Calculated properties

Calculations on the thermal Mo ALD recipe on Mo(321) with the acetylacetonate MoO₂(C5H7O2)2 dosed first and Si₂H₆ second (doses: 10 Pa for 2 s then 100 Pa for 10 s, with 5 s purges, acac: acetylacetonate) with a mean-field microkinetic model on optB88-vdW//rev-vdW-DF2 (worse than guessing on published processes) (remark: this model missed its lab check; every site acts as a step edge in the model; the precursor already loosens a ligand as it lands; the model has no sink for the precursor's carbon, so any that stays limits growth; saturation is unsure, as dense layers rebuild the surface; no growth of Mo, with solid Si favoured; that may be false, as this functional puts deposition too far uphill) yield a net Mo gain per ALD cycle at a substrate temperature of 400 °C of 0.00 atoms/nm².

With LAK on r2SCAN geometries, we obtain for an O atom (bonded to 3 Ga; 2.19 Å from the defect) at an O vacancy with one H 2.5 Å away (charge -1; as H on metal; the missing O was bonded to 3 Ga; the metals nearest to the vacant site are Ga at 1.1 Å, Ga at 1.6 Å, Ga at 2.5 Å, Ga at 3.1 Å and Ga at 3.4 Å) in Ga₂O₃ in the amorphous state (remark: such values missed their lab check; a learned potential made the glass; metals trap two of the electrons) a NQCC C_Q for ¹⁷O of 6.25 MHz.

Calculations on one N2 molecule in La₂Si₂O₇ in the amorphous state (at the bottleneck in one periodic cell, closest contact 2.43 Å between N of the gas and O of the glass, opening centred 1.74 Å from the nearest atom of the undisturbed structure) with r2SCAN+rVV10 (remark: not checked against measurements; a learned potential made the glass; bonds of the glass change; what the saddle joins is unconfirmed; a lower path may be missing; the top is approximate, as no saddle converged) yield an activation energy for permeation, from the gas phase to the top of the easiest path through the glass of 2.43 eV, a migration barrier from the lowest-energy site to the highest saddle point on the most favorable path through the glass of 2.67 eV and a ΔZPE (permeation barrier) of 0.07 eV.

Calculations on 2H-WS₂ (space group P63/mmc) with Sb replacing 2.08% of the S atoms (7.7×10²⁰ cm⁻³) (neutral dopants periodically arranged in the layered bulk, cell fixed to the undoped r2SCAN+rVV10 one, spin-orbit interaction omitted) with TASK on r2SCAN+rVV10 geometries (remark: not checked against measurements) yield an εv − εF for the undoped host with a jellium background at matched hole concentration of 0.440 eV.

Calculations on the aqueous cleavage of the Si-Si bond of SiH-Si at a corner of a ten-atom cage cut from silicon and capped with H, as on a (111) face (a cluster model of silicon) by acid hydrolysis with H3O⁺ (microsolvated by 3 additional H2O, c(etchant) = 1 mol/L, direct path without an adduct) with ωB97M-V/SMD//B3LYP-D4 (remark: this method missed its lab check; probably too high, as the hydronium must stay beside the bond) yield a Gibbs energy of activation at 25 °C taken as the largest increase from the reactants or any preceding minimum of 194.2 kJ mol⁻¹, a log10 of the reaction rate per bond in 1/s from the Eyring equation at 25 °C with 1 M etchant of -21.2 and a base-10 logarithm of the second-order rate constant per bond in L/(mol·s) from the Eyring equation at 25 °C and infinite dilution of -21.2.

Calculations on Cr at the Cd position (Cr_Cd) in ordered Mg₀.₇₅Cd₀.₂₅Te (P4̄3m, cubic) (atomically ordered alloy) with DD-RSH-CAM (remark: spin-orbit coupling matters here, and is left out; less sure for a partly filled d or f shell; a charge may not be stable; this method missed its lab check) yield a donor level (+/0) above Ev of 0.05 eV and a donor level (+/0) below Ec of 3.31 eV.

Calculations on Ga_Ti in Ti₅Si₃(0001) (Si/Ti-terminated, site depth 0.2 Å) with r2SCAN+rVV10 on rescaled rev-vdW-DF2 geometries (remark: the same calculation in rev-vdW-DF2 missed its lab check on pure metals; the slab may have a lower magnetic state) yield a reaction energy of Ga-for-Ti substitution by GaH₃ gas, with 3/2 H₂(g) and solid Ti as by-products of -1.27 eV and a solute segregation energy (zero at the corresponding site 5.1 Å deep, negative where this site is more stable) of -1.65 eV.

Calculations on Ga on Al's site next to Mg on Al's site in wurtzite AlN (P63mc) (charge 0, spin 1/2, about Cs symmetry, nucleus: Al with 4 N at 1.88 to 1.89 Å, 2.89 Å from the atom with the most spin) with HSE06 (remark: the isotropic part lacks core polarization) yield a principal ²⁷Al hyperfine coupling of smallest magnitude of 3.82 MHz, a principal ²⁷Al hyperfine coupling of second-largest magnitude of 3.90 MHz and a principal ²⁷Al hyperfine coupling of largest magnitude of 5.12 MHz.

With r2SCAN+rVV10, we obtain for the band of the torsion of OH bonded to Mo (mixed with the bend of OH bonded to two Al; antisymmetric Al-O stretch of OH bonded to two Al; one mode per cell) at the reacting site after the step O-MoF5* + H2O → O-MoF4(OH)* + HF (earlier: MoF6 binds at O-H and loses F as HF) on α-Al₂O₃(0001) (hydroxylated, bridging OH: 15.3 nm⁻²) (simulation cell of 1.4 nm²) (remark: the product may have lower forms; less sure, as it couples to atoms that were held) a weight of the assigned motion in the band of 44 %.

With r²SCAN, we obtain for AlAs (space group F-43m) doped with 3.4×10²⁰ cm⁻³ Te occupying 1.56% of the As sublattice (periodic neutral impurities, r2SCAN lattice of the undoped host, spin-orbit coupling neglected) (remark: the same calculation in HSE06 missed its lab check) a rigid-band electron optical effective mass of the undoped host at equal carrier density of 0.376 m_0 and an unscreened free-carrier plasma energy from rigid filling of the undoped host's conduction bands to the same electron concentration of 1.12 eV.

With TASK, we obtain for an O vacancy near an interface of the HfO₂/SiO₂/Si(001) stack (within amorphous SiO₂, 1.7 Å from interface 3 (second SiO₂/HfO₂ boundary), 2 Si neighbours at the site) (remark: one site in one model; one charge is only metastable; not converged with the cell's size; the same calculation in HSE06 missed its lab check) a +2/0 trap level above the silicon valence band edge of -0.22 eV.

Calculations on CHOH adsorbed on the (101̄5) surface of Ru precovered with 2.4 Me-amd per nm² (1.69 nm² cell, Me-amd: N,N'-dimethylacetamidinate) with RPBE//rev-vdW-DF2 (remark: the same calculation in rev-vdW-DF2 missed its lab check on clean surfaces; the clean surface's cell may differ in width) yield a shift in adsorption energy vs. the clean surface (positive if weaker) of 0.90 eV.

With LAK on r2SCAN geometries, we obtain for an H atom (neighbours Ga at 1.61 Å (which has 3 O), Zn at 1.84 Å (4 O); nearest O at 2.51 and 2.65 Å) at an O vacancy holding one H (charge +1; as H on metal; the missing O was bonded to 2 Ga and 2 Zn; nearest metals Zn at 1.7 Å, Ga at 1.9 Å, Ga at 2.3 Å, Zn at 2.4 Å and Ga at 3.4 Å) in amorphous In-Ga-Zn oxide (In:Ga:Zn = 1:3:2) (remark: such values missed their lab check, which had only other elements; a learned potential made the glass) a ²H quadrupole coupling C_Q (eQV_zz/h) of 0.074 MHz and an asymmetry ηQ of the quadrupole coupling tensor of 0.29.

Calculations on the post-reactive complex for HfH(CH₃O)₃ + SiH₄ → HfH₂(CH₃O)₂ + SiH₃OCH₃ (ligand exchange, gas phase) (calculated as a singlet) with PW6B95-D3(BJ)//ωB97X-D3(BJ) (remark: not checked against measurements) yield a H(298 K) − ΣH(free reactants, 298 K) of 34.1 kJ mol⁻¹.

Calculations on the Mg–Zn complex (Mg_Ga–Zn_Ga) in hexagonal GaN (charge 0, spin 1, about Cs symmetry, nucleus: Mg with 4 N at 2.02 to 2.09 Å, part of the defect, 2.09 Å from the atom with the most spin) with PBEsol on HSE06 geometries (remark: probably depends on the cell's size; not a gapped ground state in this method; the isotropic part lacks core polarization) yield an isotropic part of the ²⁵Mg hyperfine tensor of 1.57 MHz and a ²⁵Mg axial hyperfine parameter b (A∥ = a + 2b) of -0.38 MHz.

With ωB97M-V//PBE0-D3(BJ), we obtain for the gas-phase reaction AuMe3(NH3) → AuMe3 + NH3 (remark: this method missed its lab check) a ΔG (700 K, 1 bar) of 5 kJ mol⁻¹.